Computed values

compound; symmetry; case; method; remark; formation energy [eV/atom]; experiment
ZrPtS4; C2/m; -; DFT (r2SCAN); doubtful: it includes the strain energy of another functional's geometry; -1.0; -
Na2SO; P31m; -; DFT-LDA; doubtful: it includes the strain energy of another functional's geometry; -1.2; -
ordered WS1.25Se0.75; Pm; Pm configuration, 55% heteroatomic pairs; SCAN; doubtful: it includes the strain energy of another functional's geometry; -0.7; -
4H-ZnS; P63mc; started as P63mc (form 2); optB88-vdW; doubtful: it includes the strain energy of another functional's geometry; -1.0; ZnS (sphalerite, F-43m): formation enthalpy = -202.92 kJ/mol (298.15 K)
CSi15; Amm2; -; PET-OMAD-S (machine-learned potential); -; 0.1; -
Li3Ag5; P3m1; -; WC; doubtful: it includes the strain energy of another functional's geometry; -0.1; -
Y4AlN5; R-3m; -; BLYP; -; -1.8; -
Mg4ZrSnO8; P2/m; -; DFT-LDA; doubtful: it includes the strain energy of another functional's geometry; -2.9; -